DFT results

reaction Mo(C6H6)2* → Mo(cyclo[CCHCHCHCHCH])(C6H6)* + H* on Mo(110) precovered with 1.7 C6H6 per nm², A = 1.75 nm² / r2SCAN+rVV10//rev-vdW-DF2 (remark: the same calculation in rev-vdW-DF2 missed its lab check on clean surfaces' barriers; any barrier to entering the layer is left out) / E<sub>TS</sub> relative to the gas-phase reactant: -1.03 eV
reaction Ru(EtCp)(dmpd)* → Ru(dmpd)* + (EtCp)* on Ru(0001) precovered with 1.3 (EtCp) per nm², 1.59 nm² cell, dmpd: 2,4-dimethylpentadienyl / r2SCAN+rVV10//rev-vdW-DF2 (remark: the same calculation in rev-vdW-DF2 missed its lab check on clean surfaces' barriers; any barrier to entering the layer is left out; DFT didn't follow the whole path; the saddle is mainly another motion than the bond's breaking) / E<sub>TS</sub> relative to the gas-phase reactant: -0.27 eV
*Rh(CH<sub>2</sub>CHCH<sub>2</sub>)<sub>3</sub> → *Rh(CH<sub>2</sub>CHCH<sub>2</sub>)<sub>2</sub>(CH<sub>2</sub>CHCH) + *H over Rh(111) / RPBE//rev-vdW-DF2 (remark: it probably has a faster way to split) / E<sub>TS</sub> relative to the gas-phase reactant: 1.05 eV
the reaction Mo(PF3)6* → Mo(PF3)5* + PF3* on Si-terminated tetragonal MoSi2(112) / RPBE//rev-vdW-DF2 / E<sub>TS</sub> relative to the gas-phase reactant: 1.97 eV
bond-breaking step C<sub>2</sub>H<sub>4</sub>* → CH<sub>2</sub>CH* + H* on carbon-precovered iridium (111), 3.9 C nm⁻², A = 1.03 nm² / optB88-vdW//rev-vdW-DF2 (remark: the same calculation in rev-vdW-DF2 missed its lab check on clean surfaces' barriers; the search may have missed a lower arrangement of the layer; any barrier to entering the layer is left out) / E<sub>TS</sub> relative to the gas-phase reactant: -0.53 eV
breakdown of surface-bound Al(C<sub>2</sub>H<sub>5</sub>)<sub>3</sub> to adsorbed Al(C<sub>2</sub>H<sub>5</sub>)<sub>2</sub> and C<sub>2</sub>H<sub>5</sub> fragments on Al-terminated θ-CuAl<sub>2</sub>(001) precovered with 21.9 × 10¹⁴ Cu atoms/cm², A = 1.46 nm² / optB88-vdW//rev-vdW-DF2 (remark: the same calculation in rev-vdW-DF2 missed its lab check on clean surfaces' barriers; the layer has a lower arrangement that the search missed; the surface itself rearranges; counts from the reactant's rearranged layer; the layer is metastable) / E<sub>TS</sub> relative to the gas-phase reactant: -1.56 eV / ΔE<sub>TS</sub> relative to the clean surface (gas-phase reference for both): -0.50 eV